Computed values

When LiAg(NO<sub>3</sub>)<sub>2</sub> (space group C2/c) is calculated with r2SCAN+SOC, the spin splitting ΔE<sub>VB</sub> is 0.00 meV, the valence-band spin-splitting strength α<sub>v</sub> is 0.00 eV Å, the SOC-induced conduction-band spin splitting is 0.00 meV and the linear spin-splitting coefficient of the conduction band is 0.00 eV Å.

We ran r2SCAN+rVV10 on Cs2AgEuCl6 (space group Fm-3m) and found that its magnetisation μ<sub>0M</sub> is 0.23 T and its spin polarisation at the Fermi level is 100 %.

We ran r2SCAN+rVV10 on KHgBr (space group P4/nmm) and found that its shortest Hg–Hg distance is 3.18 Å and its distance between the nearest potassium and bromine atoms is 3.18 Å.

When Ba<sub>2</sub>VO<sub>4</sub> (space group P2<sub>1</sub>/c) is calculated with r2SCAN+U, the splitting between the top valence band and the next same-spin band is 0.00 eV.

When Tl3CrSb2Se6 (space group C2/m) is calculated with r2SCAN+rVV10, the electron density-of-states effective mass is 0.61 mₑ, the CB effective density of states at room temperature is 1.2e+19 per cm³, the gap to the next-higher conduction band in the same spin channel is 0.22 eV, the absolute energy difference between the majority- and minority-spin conduction band edges is 0.24 eV, the effective mass (holes) is 0.33 mₑ and the density of states effective mass of holes is 0.30 mₑ.

When Na<sub>3</sub>MnAs<sub>2</sub> (space group Ibam) is calculated with DFT-HSE06, the theoretical VBM–CBM gap is 0.00 eV.

When Ca2CrAl3 (space group P63/mmc) is calculated with DFT-r2SCAN, the N(E<sub>F</sub>) is 0.42 per eV per atom.

When Mg6RhPd2 (space group P-3m1) is calculated with DFT-r2SCAN, the ρλ figure of merit along the worst transport axis is 13.4 ×10⁻¹⁶ Ω m².

When Co2CrS4 (space group Imma) is calculated with DFT-r2SCAN, the effective electron mass in the a direction is 1.2 mₑ, the c-axis electron effective mass is 1.2 mₑ and the electron mass parallel to the b-axis is 1.3 mₑ.

We ran DFT-r2SCAN on ZnMn<sub>3</sub>N<sub>2</sub> (space group P6<sub>3</sub>/mmc) and found that its shear modulus of elasticity is 89.3 GPa, its Young's modulus of elasticity is 214 GPa, its Poisson's ratio is 0.20, its mass density is 6.49 g/cc, its bulk modulus B is 118 GPa and its universal elastic anisotropy index is 0.00.

We ran DFT-r2SCAN on Y2Rh3Al (space group R-3m) and found that its ρλ figure of merit along the worst transport axis is 21.6 ×10⁻¹⁶ Ω m².

We ran DFT-r2SCAN on BiRhO<sub>3</sub> (space group C2/m) and found that its ΔH<sub>f</sub> is -1.06 eV atom⁻¹.

We ran r2SCAN shifted to the HSE06 gap on CaIn<sub>2</sub>F<sub>6</sub> (space group C2/c) and found that its optical absorption edge at 1 μm⁻¹ (direct transitions only) is 4.12 eV, its theoretical absorption onset relative to the band gap is 0.09 eV, its optical absorption edge at 10 μm⁻¹ (direct transitions only) is 4.15 eV, its linear absorption coefficient (direct transitions, 589 nm) is 0.00 per μm and its ideal solar cell efficiency for a 0.5 μm thick absorber with direct absorption only is 0.0 %.

We ran DFT-r2SCAN on NdOF (space group Pnma) (remark: 4f levels left out) and found that its energy above the hull (EAH) is 31 meV/atom and its mass density is 7.14 g/cc. Measurements on NdOF (phase not stated) find a density of 6.69 g/cm³.

We ran DFT-r2SCAN on TlCu<sub>7</sub>S<sub>4</sub> (space group P4/n) and found that its ab-plane hole mass is 15 mₑ and its hole effective mass along the c axis is 0.41 mₑ.

We ran DFT-r2SCAN on Ti<sub>3</sub>VS<sub>6</sub> (space group R-3) and found that its shear modulus of elasticity is 56.4 GPa, its Young's modulus of elasticity is 133 GPa, its Poisson's ratio is 0.18, its mass density is 3.61 g/cc, its bulk modulus B is 68.8 GPa and its universal elastic anisotropy index is 0.11.

When FeBeSi (space group Fdd2) is calculated with DFT-r2SCAN, the electron mass parallel to the b-axis is 1.9 mₑ, the c-axis electron effective mass is 3.3 mₑ and the effective electron mass in the a direction is 3.6 mₑ.

When the 193Ir Mössbauer spectrum of YRhIrB2 (space group I-4m2) is calculated with DFT-r2SCAN, the isomer shift at Ir nuclei with respect to a metallic Ir absorber is 0.60 mm/s.

When KEuP<sub>4</sub>O<sub>12</sub> (space group P2<sub>1</sub>/c) is calculated with DFT-r2SCAN, the logarithmic volume derivative of the magnetic moment is 0.09 and the bulk modulus B is 55.0 GPa.

We ran DFT-r2SCAN on Sc5As2P2 (space group Cmce) and found that its P 3p orbital occupancy per atom is 4.0 and its E<sub>F</sub>-referenced center of mass of the occupied P 3p partial DOS is -3.89 eV.

We ran r2SCAN+U on MgMn3TiO8 (space group P1) and found that its splitting between the top valence band and the next same-spin band is 0.10 eV.

When Ti3NS3 (space group P21/m) is calculated with DFT-r2SCAN, the unscreened free-electron (Drude) plasma energy is 2.29 eV, the minimum principal-axis bare plasma energy ħω_p,min is 0.78 eV, the lowest bulk plasmon energy is 21.52 eV, the solar energy absorption of an opaque layer is 54 %, the visible light transmittance of a 10 nm film is 35 % and the hyperbolic bandwidth is 0.01 eV.

When BaNb<sub>2</sub>O<sub>6</sub> (space group P4/m) is calculated with DFT-r2SCAN, the energy above the hull (EAH) is 28 meV/atom, the cohesive energy (E<sub>coh</sub>) is 6.64 eV atom⁻¹ and the mass density is 5.52 g/cc. Measurements on BaNb2O6 (orthorhombic) find a density of 5.44 g/cm³ (298 K).

We ran DFT-r2SCAN on MoFe<sub>4</sub>Pt (space group F-43m) and found that its reflectivity at 450 nm is 58 %, its reflectivity at 550 nm is 59 %, its reflectivity at 633 nm is 59 % and its reflectivity at 650 nm is 59 %.